{"compound": "ZnRh₅", "system": "thin film exposing the (101) face, thickness ≈ 10 Å, indexed as {331} in the underlying cubic cell, Ir substituted for the outermost Rh", "method": "r2SCAN", "density of states within about 0.2 eV of the Fermi level [states/eV per atom]": 1.238}
{"compound": "Ni", "space_group": "R-3m", "system": "(0001) surface, 12.0 Å film", "method": "HSE06", "density of states within about 0.2 eV of the Fermi level [states/eV per atom]": 0.344, "spin polarisation near the Fermi level [%]": -32.27, "largest spin moment on one atom [μB]": 1.023}